Calculations on Ti3TeSe5 (P31m, No. 157) with rVV10 yield a DOS near EF (about ±0.4 eV) of 0.438 states/eV per atom, a G_Hill of 22.03 GPa, a Hill-averaged Young's modulus of 54.91 GPa, a Γ-point frequency of the computational cell's topmost phonon branch of 276.5 cm-1, an enthalpy of mixing ΔH_mix from the P-3m1 end members TiTe2 and TiSe2 of 3.583 meV atom⁻¹ and a Voigt-Reuss-Hill Poisson ratio ν_VRH of 0.246.
With DFT (LDA), we obtain for BaIr2O6 (P-31m) a DOS near EF (about ±0.4 eV) of 0.618 states/eV per atom, a G_Hill of 33.11 GPa, a Hill-averaged Young's modulus of 89.70 GPa, an elastic stiffness coefficient c11 of 218.5 GPa, an elastic stiffness coefficient c12 of 157.1 GPa and an elastic stiffness coefficient c13 of 62.45 GPa.
With r2SCAN-L, we obtain for Ag5Ca (F-43m, No. 216) a DOS near EF (about ±0.4 eV) of 0.402 states/eV per atom.
Calculations on Ni9FeMn2 (P-3m1, No. 164) with hybrid DFT (HSE06) yield a DOS near EF (about ±0.4 eV) of 0.217 states/eV per atom, a spin polarization near the Fermi level of -3.40 % and a maximum spin magnetic moment on a single atom of 3.940 Bohr magnetons.
With DFT (PBEsol), we obtain for LaCuGa3 (Fmm2) a DOS near EF (about ±0.4 eV) of 0.320 states/eV per atom.
Calculations on MoNb (Imma, No. 74) with vdW-DF3-opt2 yield a DOS near EF (about ±0.4 eV) of 0.713 states/eV per atom.
With revTPSS, we obtain for Al10TaNb (P312, No. 149) a DOS near EF (about ±0.4 eV) of 0.557 states/eV per atom.
With OFR2, we obtain for Cu4Rh (I4/m, No. 87) a DOS near EF (about ±0.4 eV) of 0.640 states/eV per atom.
Calculations on Ca2Cu2AsBi (Amm2, No. 38) with DFT (PBEsol) yield a DOS near EF (about ±0.4 eV) of 0.237 states/eV per atom and a Γ-point frequency of the computational cell's topmost phonon branch of 229.8 cm-1.
With hybrid DFT (HSE06), we obtain for Al6SbAsTe4 (C2/m, No. 12) a DOS near EF (about ±0.4 eV) of 0.244 states/eV per atom and an enthalpy of mixing ΔH_mix from the Immm end members Al3SbTe2 and Al3AsTe2 of 2.151 meV atom⁻¹.
Calculations on In2Al3NAs4 (Imm2, No. 44) with DFT (PBEsol) yield a DOS near EF (about ±0.4 eV) of 0.058 states/eV per atom, a G_Hill of 36.64 GPa, a Hill-averaged Young's modulus of 94.46 GPa, a Γ-point frequency of the computational cell's topmost phonon branch of 481.1 cm-1, an enthalpy of mixing ΔH_mix from the Imm2 end members In5NAs4 and Al5NAs4 of 55.03 meV atom⁻¹ and a Voigt-Reuss-Hill Poisson ratio ν_VRH of 0.289.
With DFT (LDA), we obtain for Al3Ti2Hf2 (P6/mmm, No. 191) a DOS near EF (about ±0.4 eV) of 0.598 states/eV per atom.
With WC, we obtain for Be2SrBa3As4 (Cm, No. 8) a DOS near EF (about ±0.4 eV) of 0.138 states/eV per atom.
With SOGGA, we obtain for InAu2Y3 (P4/mmm, No. 123) a DOS near EF (about ±0.4 eV) of 0.697 states/eV per atom.
With DFT (r2SCAN), we obtain for Zn2Ni2PtCoTi2 (C222, No. 21) a DOS near EF (about ±0.4 eV) of 0.460 states/eV per atom, a Γ-point frequency of the computational cell's topmost phonon branch of 313.3 cm-1 and an enthalpy of mixing ΔH_mix from the I-4m2 end members TiPtNiZn and TiCoNiZn of 16.27 meV atom⁻¹.
With DFT (PBEsol), we obtain for Ta2Zr2SiGe (Imma, No. 74) a DOS near EF (about ±0.4 eV) of 0.417 states/eV per atom.
With DFT (r2SCAN), we obtain for MgCu2Al (C2/m) a DOS near EF (about ±0.4 eV) of 0.222 states/eV per atom and a Γ-point frequency of the computational cell's topmost phonon branch of 333.0 cm-1.
With DFT (r2SCAN), we obtain for GaAlRh3Fe (I4/mmm, No. 139) a DOS near EF (about ±0.4 eV) of 0.412 states/eV per atom, a spin polarization near the Fermi level of -44.79 %, a Γ-point frequency of the computational cell's topmost phonon branch of 330.7 cm-1, a maximum spin magnetic moment on a single atom of 3.450 Bohr magnetons and an enthalpy of mixing ΔH_mix from the P4/mmm end members FeRh3Al2 and FeRh3Ga2 of 1.000 meV atom⁻¹.
With DFT (LDA), we obtain for Ca8AgPd3 (P422) a DOS near EF (about ±0.4 eV) of 0.685 states/eV per atom.
Calculations on NiPt2Co (P-1, No. 2) with DFT (r2SCAN) yield a DOS near EF (about ±0.4 eV) of 0.655 states/eV per atom, a spin polarization near the Fermi level of -46.49 % and a maximum spin magnetic moment on a single atom of 2.114 Bohr magnetons.
With hybrid DFT (HSE06), we obtain for TiSi4TaC6 (P3m1) (remark: doubtful: the average over energy may be far from the value at the Fermi level itself, and can even change the other way) a DOS near EF (about ±0.4 eV) of 0.143 states/eV per atom.
Calculations on Ta8AlGaGe2 (P422) (+2.4% biaxial strain in the (001) plane) with DFT (LDA) yield a DOS near EF (about ±0.4 eV) of 0.643 states/eV per atom.
With SCAN, we obtain for MoZrS4 (Pmmn, No. 59) (uniaxial strain ∥ [100]: +3.6%, transverse dimensions constant) a DOS near EF (about ±0.4 eV) of 0.565 states/eV per atom.
Calculations on Ti3Ta2NbV3Ru3 (Cmm2) with DFT (r2SCAN) yield a DOS near EF (about ±0.4 eV) of 0.913 states/eV per atom.
Calculations on Cu2GeSeTe2 (Cmc21) with DFT (PBEsol) yield a DOS near EF (about ±0.4 eV) of 0.310 states/eV per atom, a G_Hill of 22.61 GPa, a Hill-averaged Young's modulus of 60.36 GPa, a Γ-point frequency of the computational cell's topmost phonon branch of 225.2 cm-1, a Voigt-Reuss-Hill Poisson ratio ν_VRH of 0.335 and a longitudinal wave speed cL in a polycrystal of 3.885 km/s.
With DFT (PBEsol), we obtain for Al3InB2As6 (P3m1, No. 156) (in the InAl3B2P6 lattice) a DOS near EF (about ±0.4 eV) of 0.087 states/eV per atom.
With DFT (PBEsol), we obtain for AuSr4 (P2/m, No. 10) a DOS near EF (about ±0.4 eV) of 1.022 states/eV per atom and a Γ-point frequency of the computational cell's topmost phonon branch of 121.3 cm-1.
Calculations on hcp Ag (P63/mmc) with WC yield a DOS near EF (about ±0.4 eV) of 0.281 states/eV per atom.
Calculations on Sn2Ni (I4/mcm, No. 140) with SG4 yield a DOS near EF (about ±0.4 eV) of 0.456 states/eV per atom.
Calculations on RuZn2Pd (Cmmm) with hybrid DFT (HSE06) yield a DOS near EF (about ±0.4 eV) of 0.631 states/eV per atom.
Calculations on Bi2Mn2BaO (P4/mmm, No. 123) with AM05 yield a DOS near EF (about ±0.4 eV) of 0.549 states/eV per atom and a maximum spin magnetic moment on a single atom of 3.345 Bohr magnetons.
Calculations on GaAl2Mn6Si3 (Immm, No. 71) with optB88-vdW yield a DOS near EF (about ±0.4 eV) of 0.642 states/eV per atom, a spin polarization near the Fermi level of -42.63 % and a maximum spin magnetic moment on a single atom of 1.979 Bohr magnetons.